Calculated properties

1. R8 germanium in #148, (01-12) slab: DFT-r2SCAN surface energy 0.80 J/m2; vs lab value: Ge (Fd-3m): surface energy 1.06 J/m² ({111} implied)
2. Ti9Mo3Al4 intermetallic in #123: DFT-r2SCAN largest atomic moment 1.34 μB, magnetisation 0.00 T, size of the spin polarisation at Fermi level 0.00 %, lead of parallel spins over the best other order -47 meV per magnetic atom